compound	space group	method	result
tetragonal Sr₄CdF₁₀	I4/m	DFT (r2SCAN)	Cd 4d electron count per atom (filled states) 10; occupied Cd 4d band centre relative to the VBM -4.46 eV; F 2p electron count per atom (filled states) 5.8; occupied F 2p band centre relative to the VBM -0.98 eV
hexagonal Zr₅Pb₃Sb	P6₃/mcm	DFT (r2SCAN)	Zr 4d electron count per atom (filled states) 3.1; Zr 4d-band center vs. EF (occupied states) -1.76 eV; Pb 6s electron count per atom (filled states) 1.5; Pb 6s-band center vs. EF (occupied states) -9.20 eV; Pb 6p electron count per atom (filled states) 2.9; Pb 6p-band center vs. EF (occupied states) -2.61 eV